DFT results

[transition-state theory on r2SCAN+rVV10] clean TiN (100) facet, (1-ethyl-1,4-cyclohexadiene)(ethylbenzene)ruthenium adsorbed on a full inhibitor layer of aniline (bound by aniline → C6H6N* + ½ H2; 4.5 per nm²), 1.78 nm² supercell, gas pressure 10 Pa (remark: not checked against measurements; its electronic state is in doubt; with estimated vibrations): log10 of the equilibrium fractional coverage by the intact molecule, ignoring reactions (250 °C) = -10.3
[ωB97M-V//ωB97X-D3(BJ)] gas-phase ligand exchange between InCl3 and Si2H6 to form InHCl2 and SiH3SiH2Cl (remark: not checked against measurements): activation enthalpy at 298 K (from separated reactants, singlet path) = 65.9 kJ/mol
[transition-state theory on r2SCAN+rVV10] bare Ru(0001), reaction Ru(tmm)(CO)3 → Ru(tmm)(CO)2* + CO* (Ru(tmm)(CO)3 = tricarbonyl(trimethylenemethane)ruthenium) at a full inhibitor layer of methanesulfonic acid (bound by MeSO3H → CH3SO3* + ½ H2; 5.7 per nm²), less one molecule per cell,, 1.57 nm² cell, gas at 10 Pa (remark: not checked against measurements; a structure isn't fully relaxed; a surface atom is drawn up, over an unknown barrier; from a constrained structure, not a true saddle; the final products' energy is unknown; the inhibitors move aside, over an unknown barrier; with estimated vibrations): log10 of the net rate per site in s⁻¹, ignoring competing reactions (150 °C) = -41.5, log10 of the net rate per site in s⁻¹, ignoring competing reactions (250 °C) = -33.8, log10 of the net rate per site in s⁻¹, ignoring competing reactions (350 °C) = -28.5
[HISS] dangling bond of Ge3≡Ge• type near the Ge(001)/GeO2 interface (model 2), 2.3 Å from interface 1 into Ge, Fermi energy at the Ge VBM, chemical potential from H2 molecules (remark: one site in one model; not checked against measurements): formation energy from the H-passivated site (charge +1) = 1.10 eV, formation energy from the H-passivated site (charge 0) = 0.95 eV, formation energy from the H-passivated site (charge -1) = 1.22 eV